DFT (LDA) gives HfCo3Si4 (Pm) an average distance from the Co site to its 7 nearest neighbors of 2.385 Å.